CoAlCl6, Rh substituting for Co in a sheet, 1 in 4 by r2SCAN+rVV10 => substitution energy E_sub 0.02 eV
lead diselenide (PbSe2) [I4/mcm], Ge dopant on a Se site (Ge_{Se}), 1 in 16 by AM05 => substitution energy E_sub 1.22 eV
Nb2HfSe6, Ta dopant on a Nb site (Ta_{Nb}) in a sheet, 1 in 6 by DFT-PBEsol (remark: doubtful: the cells may differ in a second way, such as a distortion that only some of them made, so their differences needn't come from the stated change) => substitution energy E_sub -0.07 eV
Cu3PSe4 [I-42m], As substituting for P, 1 in 4 by PET-MAD-S 1.6+D3(BJ) (machine-learned potential) => substitution energy E_sub 0.19 eV
Sr2Pt4AlSi3 [C222], Eu substituting for Sr, 1 in 6 by DFT-r2SCAN => substitution energy E_sub -0.47 eV
Cu3SbS4 [Pmn2_1], Ta dopant on a Sb site (Ta_{Sb}), 1 in 4 by DFT-HSE06 (remark: doubtful: it includes the strain energy of another functional's geometry) => substitution energy E_sub -2.76 eV
Al2GeSe [I-42d], I substituting for Se, 1 in 10 by SCAN+rVV10 (remark: doubtful: it includes the strain energy of another functional's geometry) => substitution energy E_sub 2.24 eV
Au7K4Ge2 [R-3m], Ga dopant on a Ge site (Ga_{Ge}), 1 in 4 by N12 (remark: doubtful: it includes the strain energy of another functional's geometry) => substitution energy E_sub 0.07 eV
SnPbS3 [Pnma], Al dopant on a Sn site (Al_{Sn}), 1 in 8 by optPBE-vdW (remark: doubtful: it includes the strain energy of another functional's geometry) => substitution energy E_sub -0.87 eV
B1 cerium antimonide, Bi dopant on a Sb site (Bi_{Sb}), 1 in 16 by DFT-PBEsol => substitution energy E_sub 0.48 eV
SnIn8Ca2 [Cmmm], Ga dopant on an In site (Ga_{In}) (site 3 of 3), 1 in 24 by DFT (LDA) (remark: doubtful: it includes the strain energy of another functional's geometry) => substitution energy E_sub 0.17 eV
Mo5Sb4 [I4/m], Si substituting for Sb, 1 in 12 by r2SCAN+rVV10+SOC (remark: doubtful: it includes the strain energy of another functional's geometry) => substitution energy E_sub -0.51 eV